[rev-vdW-DF2] Nb(110) with one Nb atom 4.6 Å below the surface replaced by Sc (remark: this method missed its lab check on pure metals): Sc_Nb defect formation energy with chemical potentials from solid Sc and solid Nb = 0.60 eV
[BEEF-vdW on rescaled rev-vdW-DF2 geometries] one Nb atom filling a single Mo vacancy 3.1 Å beneath the Si-terminated (112) facet of tetragonal-phase MoSi2 (remark: the same calculation in rev-vdW-DF2 missed its lab check on pure metals): Nb_Mo defect formation energy with chemical potentials from solid Nb and solid Mo = 0.23 eV, seg. energy (ref. like site at depth 5.0 Å, negative favors this site) = -0.06 eV
[RPBE on rescaled rev-vdW-DF2 geometries] H in place of one Mo atom 0.7 Å below the stepped Mo(321) surface, H sits at the side of the vacancy, whose formation is included (remark: the same calculation in rev-vdW-DF2 missed its lab check on pure metals; metastable, as the impurity lies lower away from the site): replacement energy of Mo by H, with ½ H2(g) as the H source and solid Mo as the Mo reservoir = 0.86 eV, seg. energy (ref. like site at depth 4.0 Å, negative favors this site) = -1.67 eV
[r2SCAN+rVV10 on rescaled rev-vdW-DF2 geometries] Ir in place of one Al atom in the top plane of the Al/Co-terminated CoAl(110) surface (remark: the same calculation in rev-vdW-DF2 missed its lab check on pure metals; the slab may have a lower magnetic state): Ir_Al defect formation energy with chemical potentials from solid Ir and solid Al = 1.82 eV, seg. energy (ref. like site at depth 4.1 Å, negative favors this site) = -0.87 eV
[r2SCAN+rVV10 on rescaled rev-vdW-DF2 geometries] N-terminated ε-TaN(10-11) surface with one N atom 0.8 Å below it replaced by Hf, Hf does not stay on-site when relaxed (remark: the same calculation in rev-vdW-DF2 missed its lab check on pure metals): substitution energy E_sub, Hf on N site, μ_Hf = μ(bulk Hf), μ_N = μ(NH3, gas) − 3/2 μ(H2) = 2.28 eV
[RPBE on r2SCAN geometries] boron in place of an tantalum atom in amorphous Ni50Ta50, unweighted average over sites (remark: not checked against measurements; a learned potential made the glass; only 2 sites gave a value): ΔE_sub, reference: bulk B, bulk Ta = 0.17 eV
[PBEsol on r2SCAN geometries] rhenium in place of an tungsten atom in amorphous Ni55W45, unweighted average over sites (remark: not checked against measurements; a learned potential made the glass; only 1 site gave a value): ΔE_sub, reference: bulk Re, bulk W = -0.02 eV
[RPBE on rescaled rev-vdW-DF2 geometries] Ga in place of one Ti atom 0.2 Å below the TiN(100) surface (remark: the same calculation in rev-vdW-DF2 missed its lab check on pure metals): E_subst for Ga replacing Ti, with μ(Ga) = E(GaH3, gas) − (3/2)E(H2, gas) and μ(Ti) = E(solid Ti) per atom = 2.53 eV, seg. energy (ref. like site at depth 4.2 Å, negative favors this site) = -0.58 eV
[r2SCAN+rVV10 on rescaled rev-vdW-DF2 geometries] substitutional Zr at the Ti site 0.4 Å below the Si/Ti-terminated TiSi(210) surface, lattice constants b < c < a (remark: the same calculation in rev-vdW-DF2 missed its lab check on pure metals): Zr_Ti defect formation energy with chemical potentials from solid Zr and solid Ti = -0.16 eV, seg. energy (ref. like site at depth 5.1 Å, negative favors this site) = -0.13 eV
[PBEsol on r2SCAN geometries] phosphorus in place of an molybdenum atom in amorphous Mo2C, unweighted average over sites (remark: not checked against measurements; a learned potential made the glass): ΔE_sub, reference: bulk P, bulk Mo = -0.49 eV
[rev-vdW-DF2] (10-11) face of ruthenium with one manganese atom incorporated substitutionally in its first atomic layer (remark: this method missed its lab check on pure metals): substitutional defect formation energy E_f (μ_Mn from the isolated atom, μ_Ru from the elemental solid) = -4.19 eV, seg. energy (ref. like site at depth 4.4 Å, negative favors this site) = -0.31 eV
[rev-vdW-DF2] Ga in place of one Si atom 3.8 Å below the Co/Si-terminated CoSi2(110) surface (remark: this method missed its lab check on pure metals): E_subst for Ga replacing Si, with μ(Ga) = E(GaH3, gas) − (3/2)E(H2, gas) and μ(Si) = E(solid Si) per atom = -0.89 eV